vdW-DF3-opt2 predicts that Ga4PAsSb2 (Pmm2) has a calculated band gap Eg of 0.00 eV. HSE06 predicts that Co4P4SeS3 (R3) (+1.2% biaxial strain in the (10-10) plane) has a calculated band gap Eg of 1.87 eV. GW (G0W0@PBEsol) gives hexagonal Ga2S3 (ε_biax = +1% in the (0001) plane) a calculated band gap Eg of 3.05 eV. Experiment gives unstrained Ga2S3 (Cc) a band gap of 3.2 eV. HSE06 gives Ba2GeSe4 (Ama2) (ε_biax = -1.6% in the (001) plane) a calculated band gap Eg of 2.70 eV.